Simulation summary

According to PBEsol ΔSCF on r2SCAN+rVV10 geometries, an F atom (in C5HF6O2; bonded to C, and to Hf of the surface) of reacted hexafluoroacetylacetone (enol) (split into C5HF6O2 (on Hf and O) and H (on O)) on clean monoclinic HfO₂(001) surface (coverage 0.95 per nm²) (remark: its lab check passed, but had no case like this; the surface is metastable, as it has a lower form; other products may be lower) has a core-level F 1s binding energy (from the vacuum level of the adsorbate-free surface, calibrated to one measured line) of 693.16 eV.